Computed values

compound; symmetry; functional; remark; total magnetic moment per atom [μ_B/atom]
Fe5Sn; F-43m; DFT-r2SCAN; -; 2.1
IrOsTb₅; #9; DFT-r2SCAN; 4f moments left out; 0.0
Al₂Co₂Lu; #164; DFT-r2SCAN; -; 0.0
SmZn3As3; P63/mmc; DFT-r2SCAN; 4f moments left out; 0.0